Within HSE06 on r²SCAN geometries, a Ga atom (bonded to 4 O; 3.67 Å from the defect) at an O vacancy (charge 0; the missing O was bonded to 1 Ga and 3 Zn; nearest metals Zn at 1.7 Å, Zn at 1.8 Å, Ga at 1.8 Å, Zn at 2.6 Å and In at 3.4 Å) in amorphous InGaZnO₄ (a-InGaZnO₄) (remark: such values missed their lab check; a learned potential made the glass) is found to have a C_Q (e²qQ/h) of ⁷¹Ga of 11.9 MHz.